Compound	Space group	Method	Remark	Result
HgCd5O6	C2/m	Boltzmann equation in r2SCAN	without scattering by electrons	max/min LTC anisotropy at 300 K (DFT-r2SCAN + BTE) 1.07; lattice thermal conductivity along the least conductive direction at 300 K (BTE, r2SCAN) 3.92 W/mK; average lattice thermal conductivity at 300 K (r2SCAN) 4.03 W/mK
chalcopyrite magnesium silicon phosphide	I-42d	ensemble Monte Carlo (on r2SCAN's valleys corrected by HSE06)	-	(v_peak − vd(2E_peak))/v_peak for electrons at 600 K 15 %; maximum of the electron velocity–field curve at 600 K 0.98 10⁷ cm/s; field strength at which the electron drift velocity rises to 90% of its maximum (T = 600 K) 75 kV/cm; Monte Carlo electron mobility along the field at 600 K 160 cm²/Vs; electron ⟨E⟩ at 100 kV/cm, 600 K 0.272 eV; transient electron drift velocity averaged over the initial 50 nm at 100 kV/cm and 600 K 1.04 10⁷ cm/s
Ba3Ag8	P-6m2	r2SCAN	-	hyperbolic bandwidth 0.00 eV; chroma C* 4; CIELAB L* 81; colour coordinate a* -2; colour coordinate b* 3; minimum plasma energy over polarizations 2.82 eV
HfTi3O8	P2	HSE06	-	ΔEf -3.28 eV/atom